DFT results

- Sb2Te3, neutral Te vacancy (V_Te) (3-fold site) in a sheet, under -2% of biaxial strain in its plane, 45-atom cell: PW91 electron affinity 4.09 eV
- Al2AsP (space group P-4m2, No. 115), neutral As-on-P antisite defect (As_P), 32-atom cell: rSCAN calculated widest DOS gap near the Fermi level E_F 1.579 eV, calculated ε(lowest unoccupied) − ε(highest occupied) 1.579 eV
- GaNbS2Se2 (space group Pm), neutral Ga vacancy, 24-atom cell: optB88-vdW M_tot per cell 0.998 μB, largest single-site spin moment (m_max) 0.277 μB
- In2GaTe3 (space group Immm, No. 71), neutral Te-on-In antisite defect (Te_In), 30-atom cell, from the pure elements: MACE-MPA-0 (machine-learned potential) energy of formation 0.83 eV